DFT results

potassium strontium ruthenium oxide KSr2RuO5 (Immm), (100) surface plane, 7.7 Å thick
functional: MACE-MPA-0 (machine-learned potential)
remark: not the ground state
surface energy: 0.70 J/m2

tantalum niobium carbide TaNbC2 (I4_1/amd)
functional: HSE06
calculated band gap: 0.00 eV

magnesium zinc telluride MgZnTe2 (Pna2_1), (010) surface plane, 8.9 Å thick
functional: HSE06
surface energy: 0.26 J/m2

barium bismuth arsenide BaBi2As (C2/m)
functional: PBEsol+D3
density of states within about 0.4 eV of the Fermi level: 0.299 states/eV per atom

potassium copper sulfide KCuS (Pnma), (001) surface plane, 9.3 Å thick
functional: PBEsol
electron affinity: 2.48 eV

Sc2Mn3Al intermetallic (R-3m), V_Mn^×, 24-atom simulation cell
functional: r2SCAN
density of states within about 0.4 eV of the Fermi level: 0.925 states/eV per atom

AlBN2 (R3m), (11-20) surface plane, 5.7 Å thick
functional: vdW-DF-cx
remark: doubtful: it includes the strain energy of another functional's geometry
surface energy: 1.62 J/m2

molybdenum cobalt nickel silicide MoCoNi2Si5 (I-4m2), (100) surface plane, 3.8 Å thick
functional: PBEsol
surface energy: 1.83 J/m2